DFT results

With GGA-PBEsol, we obtain for monoclinic HfTiV₂O₈ (P2, #3) (P = 3 GPa) a longest V bond length in the first coordination shell of 1.962 Å and a change in cell volume of -1.585 %.
With GGA-PBE, we obtain for orthorhombic VRuO₄ (Cmmm, #65) (+1% (001) biaxial strain) a longest V bond length in the first coordination shell of 1.923 Å and a strain component in the direction normal to (001) of -0.938 %.
Calculations on monoclinic Sb₄GaVO₁₀ (Cm, #8) (-2.4% (001) biaxial strain) with GGA-PBE yield a longest V bond length in the first coordination shell of 1.728 Å and a strain component in the direction normal to (001) of 0.738 %.
With PBE+D3(BJ), we obtain for orthorhombic InVSe₄ (Pmn2₁, #31) (+1.6% (001) biaxial strain) a longest V bond length in the first coordination shell of 2.539 Å and a strain component in the direction normal to (001) of -1.435 %.
With r²SCAN, we obtain for monoclinic VW₂MoSi₈ (P2/m, #10) (+2% (010) biaxial strain) a longest V bond length in the first coordination shell of 2.640 Å and a strain component in the direction normal to (010) of -0.605 %.
With GGA-PBE, we obtain for orthorhombic Na₃VAs₂Cl₂ (Fmm2, #42) a longest V bond length in the first coordination shell of 2.341 Å.
With GGA-PBE, we obtain for monoclinic zinc metavanadate (ZnV₂O₆) (C2/m, #12) (+2.4% (100) biaxial strain) (remark: doubtful: this method may have relaxed the cell to another structure than the given one) a longest V bond length in the first coordination shell of 2.050 Å and a strain component in the direction normal to (100) of -1.748 %.
Calculations on VCuO4 (Imma) (+2% uniaxial strain along [001]) with r²SCAN yield a longest V bond length in the first coordination shell of 1.672 Å and an average transverse strain of -0.087 %.
Calculations on monoclinic TaVF (Cm, #8) (+3% (001) biaxial strain) with LDA yield a longest V bond length in the first coordination shell of 2.203 Å and a strain component in the direction normal to (001) of -2.112 %.
With GGA-PBEsol, we obtain for orthorhombic Nb₂TiVSi₄ (Pmm2, #25) a longest V bond length in the first coordination shell of 2.848 Å.
With r²SCAN, we obtain for orthorhombic ZrVP (Pnma, #62) (-0.5% (100) biaxial strain) a longest V bond length in the first coordination shell of 2.599 Å and a strain component in the direction normal to (100) of 0.374 %.
Calculations on orthorhombic HfVRe (Imma, #74) (+2% uniaxial deformation along [100]) with GGA-PBEsol yield a longest V bond length in the first coordination shell of 2.631 Å and an average transverse strain of -0.604 %.
Calculations on monoclinic NbVWS₈ (Cm, #8) (P = 1 GPa) with r2SCAN+D3(BJ) yield a longest V bond length in the first coordination shell of 2.398 Å and a change in cell volume of -4.155 %.
With GGA-PBEsol, we obtain for Li3VO4 (Pmn21) (-0.75% biaxial strain in the (001) plane) a longest V bond length in the first coordination shell of 1.719 Å and a strain component in the direction normal to (001) of 0.695 %.
With r²SCAN, we obtain for orthorhombic VWN₂ (Pmm2, #25) (-0.8% uniaxial deformation along [001]) a longest V bond length in the first coordination shell of 2.115 Å and an average transverse strain of 0.156 %.
Calculations on monoclinic Hf₂VS₆ (C2/m, #12) (+2.4% (010) biaxial strain) with PBE+D3(BJ) yield a longest V bond length in the first coordination shell of 2.419 Å and a strain component in the direction normal to (010) of -0.546 %.
With r²SCAN, we obtain for V12AlSn3 (Pmmm) (at 10 GPa) a longest V bond length in the first coordination shell of 3.011 Å and a change in cell volume of -5.049 %.
Calculations on VSnSe4 (P2/m) (+1.2% uniaxial strain along [001]) with PBE+D3(BJ) yield a longest V bond length in the first coordination shell of 2.522 Å and an average transverse strain of -0.415 %.
Calculations on monoclinic vanadyl trifluoride (VOF₃) (P2₁/c, #14) (+0.75% (010) biaxial strain) with PBE+D3(BJ) yield a longest V bond length in the first coordination shell of 1.884 Å and a strain component in the direction normal to (010) of -0.449 %.
With GGA-PBEsol, we obtain for orthorhombic WVO₄ (Cmmm, #65) (-2% uniaxial deformation along [100]) a longest V bond length in the first coordination shell of 1.947 Å and an average transverse strain of 0.575 %.
Calculations on monoclinic Ta₃VO₁₀ (Pm, #6) (+2% uniaxial deformation along [100]) with r²SCAN yield a longest V bond length in the first coordination shell of 1.753 Å and an average transverse strain of -0.398 %.
With GGA-PBEsol, we obtain for monoclinic Cs₄V₂S₅ (Cm, #8) (-0.8% (010) biaxial strain) a longest V bond length in the first coordination shell of 2.176 Å and a strain component in the direction normal to (010) of 0.499 %.
With GGA-PBEsol, we obtain for VMoGe4 (P21/m) (-2% uniaxial strain along [100]) a longest V bond length in the first coordination shell of 2.871 Å and an average transverse strain of 0.560 %.
Calculations on orthorhombic ScVSi₂ (Pmc2₁, #26) (+1.5% uniaxial deformation along [001]) with GGA-PBEsol yield a longest V bond length in the first coordination shell of 2.745 Å and an average transverse strain of -0.426 %.